Simulation summary

CHCHO* dissociation to CCHO* + H* at the (321) surface of molybdenum by RPBE//rev-vdW-DF2 -> activation barrier from the adsorbed reactant 0.48 eV
reaction cyclo[C(CH(CH3)2)CHCHC(CH3)(O)CHCH]* → cymene* + O* on Ru(10-11), cymene: p-cymene by optB88-vdW//rev-vdW-DF2 (remark: the same calculation in rev-vdW-DF2 missed its lab check) -> activation barrier from the adsorbed reactant 0.41 eV
reaction Rh(acac)(CO)2* → Rh(CH3C(O)CHC(CH2)O)(CO)2* + H* on Rh(111) precovered with 5.7 NH per nm², 1.57 nm² cell, acac: acetylacetonate by RPBE//rev-vdW-DF2 (remark: the barrier may be too high, as the path starts above the reactants' lowest state) -> activation barrier from the adsorbed reactant 1.64 eV, energy of the transition state relative to the gas-phase reactant 1.45 eV, energy of the transition state less that on the clean surface, both relative to the gas 1.70 eV
Cl loss from SiCl4* to give SiCl3* and Cl* on the Si-terminated (112) facet of tetragonal-phase MoSi2 already carrying 7.3 N adatoms per nm², simulation cell of 1.24 nm² in the surface plane by rev-vdW-DF2 (remark: this method missed its lab check on clean surfaces' barriers; the surface itself rearranges; the layer has a lower arrangement that the search missed; may include a further rebuilding of the surface) -> activation barrier from the adsorbed reactant 0.72 eV